First-principles data

* rhombohedral AlScGa2Se6 (space group R3, rhombohedral): GGA-PBEsol calculated energy band gap 0.66 eV
* hexagonal BiMn (space group P6_3/mmc, hexagonal): DFT-LDA unit-cell parameter a 4.157 Å, c-axis lattice parameter 5.544 Å, crystal density 10.56 g cm⁻³, average nearest-neighbour interatomic distance 2.772 Å, shortest interatomic distance d_min 2.772 Å; vs experimental value: a = 4.27, c = 6.15 Å (NiAs type); BiMn (low-temperature phase (LTP), P63/mmc): density 9.013 g/cm³ (calculated from unit cell)
* (11-20) rhombohedral ZnSiP2 surface (space group R3m, rhombohedral), 7.5 Å thick film: GGA-PBE electron affinity χ 4.76 eV
* (010) monoclinic ordered PtGe0.5Si0.5 surface (space group P2_1/m, monoclinic), 5.5 Å thick film: GGA-PBEsol density of electronic states g(E) within roughly 0.2 eV on either side of the Fermi level 0.450 states/eV per atom
* (11-20) trigonal ordered In0.5Al0.5P0.5As0.5 surface (space group P3m1, trigonal), 4.1 Å thick film: HSE06@PBE calculated smallest direct gap 2.713 eV
* Fe5Co4Ni (space group Cmmm): GGA-PBEsol density of electronic states g(E) within roughly 0.4 eV on either side of the Fermi level 0.926 states/eV per atom, DOS spin polarization near E_F -65.62 %, highest spin magnetic moment among all atomic sites 2.700 μ_B
* orthorhombic Rh3Zn3Ti2 (space group Fmmm, orthorhombic): GGA-PBE density of electronic states g(E) within roughly 0.4 eV on either side of the Fermi level 0.563 states/eV per atom
* (100) orthorhombic MnCoAs2 surface (space group Pmn2_1, orthorhombic), 5.2 Å thick film: GGA-PBE electron work function 4.55 eV
* monoclinic ordered In0.2Al0.8Sb (space group Cm, monoclinic), Sn substitutional on Al (Sn_Al) (site 3 of 4), 1 out of 12: GGA-PBEsol unit-cell parameter a 7.725 Å, unit-cell parameter b 4.459 Å, c-axis lattice parameter 18.16 Å, average distance from the impurity site to the 4 nearest atoms 2.869 Å, per-atom volume change ΔV/V_0 2.145 %
* (11-20) trigonal GaIn2P3 surface (space group P3m1, trigonal), 4.1 Å thick film: optB88-vdW IP 5.44 eV
* (11-20) trigonal ordered Mg0.5Cd0.25Zn0.25O surface (space group P3m1, trigonal), 5.1 Å thick film: HSE06@PBE electron affinity χ 3.76 eV
* RuCoCu2 (space group P3m1), (11-20) surface, 5.1 Å film: GGA-PBEsol surface energy γ 2.49 J m⁻²